crystal  symmetry  theory  result
Sc5Pt2Te2  Cmce, orthorhombic  r2SCAN meta-GGA  ΔE_f -1.25 eV per atom
Tb(OH)2Br  P21/m  r²SCAN+rVV10  average volume per atom 12.5 A^3/atom
MgAl2O4  R3m, rhombohedral  r²SCAN shifted to the HSE06 gap  E_onset (direct absorption, α = 1/μm) 6.75 eV; computed blueshift of the absorption onset from the bandgap 0.40 eV; E_onset (direct absorption, α = 10/μm) 7.59 eV; α at 589 nm (direct transitions only) 0.00 per μm; theoretical maximum power conversion efficiency of a 0.5 μm thick solar cell from direct absorption 0.0 %
RbHg3Br7  C2/m, monoclinic  r²SCAN+rVV10  C44 6.1 GPa; C55 10.3 GPa; C66 7.6 GPa; C15 -2.4 GPa; C25 1.4 GPa; C35 -4.6 GPa